1. In-Zn-O in the amorphous phase (In:Zn at. ratio 1:3), nearest metal to an H on metal at interstitial H (charge -1): HSE06 on r²SCAN geometries (remark: such values missed their lab check; a learned potential made the glass; some sites include a lasting rearrangement of the glass; most sites probably have a lower form) absolute ⁶⁷Zn C_Q (mean of 15 sites where that metal is Zn) 16.1 MHz, ⁶⁷Zn C_Q magnitude (min of 15 Zn sites) 7.7 MHz, highest absolute value of C_Q(⁶⁷Zn) across 15 Zn-occupied sites 23.8 MHz, standard deviation (1σ) of the magnitude of the ⁶⁷Zn quadrupolar coupling constant C_Q over 15 Zn sites 4.1 MHz, size of the quadrupole coupling C_Q of ⁶⁷Zn (mean over the 10 sites where it's bonded to 3 O and 1 H) 15.5 MHz, size of the quadrupole coupling C_Q of ⁶⁷Zn (mean over the 4 sites where it's bonded to 4 O and 1 H) 18.0 MHz
2. a-InGaZnO₄ cooled at a rate of 270 × 10¹² K/s, metal with a share of the trapped electrons at an O vacancy holding one H (charge -1; with two electrons trapped on metals): r²SCAN (remark: such values missed their lab check; a learned potential made the glass; most sites may ionize in a larger cell; most sites include a lasting rearrangement of the glass; most sites are probably less stable than at charge +1) absolute ⁶⁷Zn C_Q (mean of 9 sites where that metal is Zn) 23.2 MHz, ⁶⁷Zn C_Q magnitude (min of 9 Zn sites) 14.8 MHz, highest absolute value of C_Q(⁶⁷Zn) across 9 Zn-occupied sites 43.3 MHz, standard deviation (1σ) of the magnitude of the ⁶⁷Zn quadrupolar coupling constant C_Q over 9 Zn sites 9.9 MHz
3. a-In–Ga–Zn–O with cation ratio In:Ga:Zn = 4:1:1, nearest metal to an H on metal at interstitial H (charge -1): r²SCAN (remark: such values missed their lab check; a learned potential made the glass; some sites include a lasting rearrangement of the glass; most sites probably have a lower form) absolute ⁶⁷Zn C_Q (mean of 5 sites where that metal is Zn) 22.2 MHz, ⁶⁷Zn C_Q magnitude (min of 5 Zn sites) 17.9 MHz, highest absolute value of C_Q(⁶⁷Zn) across 5 Zn-occupied sites 31.5 MHz, standard deviation (1σ) of the magnitude of the ⁶⁷Zn quadrupolar coupling constant C_Q over 5 Zn sites 5.7 MHz
4. Ga-Zn-O in the amorphous phase (Ga:Zn at. ratio 1:2), metal with a share of the trapped electrons at an O vacancy (charge 0): r²SCAN (remark: such values missed their lab check; a learned potential made the glass) absolute ⁶⁷Zn C_Q (mean of 4 sites where that metal is Zn) 19.1 MHz, ⁶⁷Zn C_Q magnitude (min of 4 Zn sites) 8.5 MHz, highest absolute value of C_Q(⁶⁷Zn) across 4 Zn-occupied sites 37.7 MHz, standard deviation (1σ) of the magnitude of the ⁶⁷Zn quadrupolar coupling constant C_Q over 4 Zn sites 13.8 MHz
5. a-In–Ga–Zn–O with cation ratio In:Ga:Zn = 1:1:4, nearest metal to an H on metal at an O vacancy holding one H (charge -1; with two electrons trapped on metals): r²SCAN (remark: such values missed their lab check; a learned potential made the glass; most sites may ionize in a larger cell; some sites include a lasting rearrangement of the glass; most sites are probably less stable than at charge +1) absolute ⁶⁷Zn C_Q (mean of 8 sites where that metal is Zn) 17.2 MHz, ⁶⁷Zn C_Q magnitude (min of 8 Zn sites) 6.7 MHz, highest absolute value of C_Q(⁶⁷Zn) across 8 Zn-occupied sites 33.2 MHz, standard deviation (1σ) of the magnitude of the ⁶⁷Zn quadrupolar coupling constant C_Q over 8 Zn sites 8.2 MHz, magnitude of the ⁷¹Ga quadrupole coupling constant C_Q, averaged over 4 sites where the metal is Ga 15.7 MHz, magnitude of the weakest ⁷¹Ga NMR quadrupolar coupling C_Q among 4 such Ga sites 12.7 MHz
6. amorphous Ga-Zn oxide (Ga:Zn = 1:5), metal atom (of those within 4 Å) whose 1s level changes most at interstitial H (charge +1): LAK on r²SCAN geometries (remark: such values missed their lab check; a learned potential made the glass; some sites include a lasting rearrangement of the glass) absolute ⁶⁷Zn C_Q (mean of 6 sites where that metal is Zn) 22.1 MHz, ⁶⁷Zn C_Q magnitude (min of 6 Zn sites) 14.5 MHz, highest absolute value of C_Q(⁶⁷Zn) across 6 Zn-occupied sites 33.3 MHz, standard deviation (1σ) of the magnitude of the ⁶⁷Zn quadrupolar coupling constant C_Q over 6 Zn sites 6.2 MHz
7. a-In–Ga–Zn–O with cation ratio In:Ga:Zn = 1:3:6, nearest metal to an H on metal at an O vacancy holding one H (charge -1; with two electrons trapped on metals): LAK on r²SCAN geometries (remark: such values missed their lab check; a learned potential made the glass; some sites may ionize in a larger cell; some sites include a lasting rearrangement of the glass; most sites are probably less stable than at charge +1) absolute ⁶⁷Zn C_Q (mean of 4 sites where that metal is Zn) 17.2 MHz, ⁶⁷Zn C_Q magnitude (min of 4 Zn sites) 14.2 MHz, highest absolute value of C_Q(⁶⁷Zn) across 4 Zn-occupied sites 18.9 MHz, standard deviation (1σ) of the magnitude of the ⁶⁷Zn quadrupolar coupling constant C_Q over 4 Zn sites 2.1 MHz
8. a-In–Ga–Zn–O with cation ratio In:Ga:Zn = 2:1:2, metal atom (of those within 4 Å) whose 1s level changes most at an O vacancy (charge +2): HSE06 on r²SCAN geometries (remark: such values missed their lab check; a learned potential made the glass; some sites include a lasting rearrangement of the glass) absolute ⁶⁷Zn C_Q (mean of 5 sites where that metal is Zn) 21.2 MHz, ⁶⁷Zn C_Q magnitude (min of 5 Zn sites) 18.4 MHz, highest absolute value of C_Q(⁶⁷Zn) across 5 Zn-occupied sites 26.3 MHz, standard deviation (1σ) of the magnitude of the ⁶⁷Zn quadrupolar coupling constant C_Q over 5 Zn sites 3.1 MHz